Calculated properties

- Fe4Zr3Sb2 (P-62m), under 6 GPa: DFT-LDA density of states within about 0.2 eV of the Fermi energy 0.776 states/eV per atom
- Ge3Si5C4 (Pm), +2.4% biaxial strain parallel to (100), zero out-of-plane strain: r2SCAN meta-GGA average nearest-neighbour interatomic distance 1.965 Å, min. Si–1NN distance 1.856 Å, longest Si bond length in the first coordination shell 2.504 Å